DFT results

ScNbB2 in Pmn21, No. 31, neutral Nb-site vacancy (V_Nb), supercell of 32 atoms by DFT-PBEsol => density of states within about 0.4 eV of the Fermi level 0.584 states/eV per atom
Ti5Nb in P6/mmm, No. 191, neutral Ti-on-Nb antisite (Ti_Nb), supercell of 36 atoms by r²SCAN+SOC => density of states within about 0.4 eV of the Fermi level 1.145 states/eV per atom
Hf4AgZnAl6 in C2/m by DFT-PBEsol => density of states within about 0.4 eV of the Fermi level 0.560 states/eV per atom
tetraindium tritelluride in R-3m, No. 166 by DFT-PBEsol (remark: doubtful) => density of states within about 0.4 eV of the Fermi level 0.439 states/eV per atom
VNbO4 in Imm2, No. 44, neutral O interstitial (O_i), supercell of 24 atoms by DFT (r2SCAN) => density of states within about 0.4 eV of the Fermi level 0.195 states/eV per atom, spin polarisation near the Fermi level 97.86 %, net spin moment of the cell 6 μB, largest spin moment on one atom 1.145 μB
Fe2PtPd in I4/mmm, No. 139, neutral Pd-site vacancy (V_Pd), supercell of 32 atoms by DFT-PBEsol => density of states within about 0.4 eV of the Fermi level 0.765 states/eV per atom, spin polarisation near the Fermi level -52.68 %, net spin moment of the cell 53.05 μB, largest spin moment on one atom 2.987 μB
rock salt lanthanum monoarsenide by DFT (r2SCAN) => density of states within about 0.4 eV of the Fermi level 0.095 states/eV per atom
AuHg3O2 in Pmma, No. 51 by rSCAN => density of states within about 0.4 eV of the Fermi level 0.321 states/eV per atom
ordered Hf0.4Zr0.6N in C2/m, No. 12, neutral H interstitial (H_i), supercell of 30 atoms by r²SCAN+SOC => density of states within about 0.4 eV of the Fermi level 0.296 states/eV per atom
Ti6GaAlC2 in P4/mmm, No. 123, Mg at the Ti position (Mg_Ti) (site 3 of 3), with 4.17% magnesium by PW91 => density of states within about 0.4 eV of the Fermi level 0.646 states/eV per atom
NiO in Fm-3m, Al substituting for Ni, 12.5% Al by DFT-PBEsol (remark: not the ground state) => density of states within about 0.4 eV of the Fermi level 1.024 states/eV per atom
NbMoSe4 in P-6m2, No. 187 by rev-vdW-DF2 => density of states within about 0.4 eV of the Fermi level 0.405 states/eV per atom
Fe2PtNi in Cmmm, No. 65, Co at the Ni position (Co_Ni), with 12.5% cobalt by DFT (LDA) => density of states within about 0.4 eV of the Fermi level 0.861 states/eV per atom, spin polarisation near the Fermi level -46.26 %, net spin moment of the cell 52.92 μB, largest spin moment on one atom 2.764 μB
Ga7AsSb6 in Cm, No. 8 by r²SCAN+rVV10 (remark: doubtful) => density of states within about 0.4 eV of the Fermi level 0.025 states/eV per atom
LuLaTe6, Se at the Te position (Se_Te) (next to 1 La and 4 Lu) in a sheet, +2.4% in-plane biaxial strain, 16.7% Se doping by rSCAN (remark: doubtful) => density of states within about 0.4 eV of the Fermi level 0.242 states/eV per atom
LiRh2Si2 in P4/mbm, No. 127, neutral Li-on-Si antisite (Li_Si), supercell of 30 atoms by DFT-PBEsol => density of states within about 0.4 eV of the Fermi level 0.247 states/eV per atom
Pt3TeSSe4 in Cm by r²SCAN+D3(BJ) => density of states within about 0.4 eV of the Fermi level 0.202 states/eV per atom
NiSnSb2 in R3m, No. 160 by DFT (LDA) => density of states within about 0.4 eV of the Fermi level 0.590 states/eV per atom
PdPtTe2 in Pmmm, No. 47, Ag at the Pd position (Ag_Pd), with 25% silver by DFT-PBE => density of states within about 0.4 eV of the Fermi level 0.265 states/eV per atom
Sr2TiNbO6 in I4/m, No. 87 by BLYP => density of states within about 0.4 eV of the Fermi level 0.215 states/eV per atom
calcium ruthenium trioxide in I4/mcm, No. 140 by DFT-PBEsol => density of states within about 0.4 eV of the Fermi level 0.678 states/eV per atom, spin polarisation near the Fermi level -10.49 %, largest spin moment on one atom 0.163 μB
molybdenum(IV) telluride in P21/m, No. 11, Se at the Te position (Se_Te) (site 3 of 4), 1-in-16 replacement by DFT (LDA) => density of states within about 0.4 eV of the Fermi level 0.364 states/eV per atom
PdRuIrNiSi8 in P2/m, No. 10 by DFT (r2SCAN) => density of states within about 0.4 eV of the Fermi level 0.260 states/eV per atom, energy of mixing from Ru2IrNiSi8 and Pd2IrNiSi8 in the P2/m structure -15.87 meV/atom
NiAs-type nickel monotelluride, +0.5% biaxial strain in the (0001) plane by DFT-PBE => density of states within about 0.4 eV of the Fermi level 0.648 states/eV per atom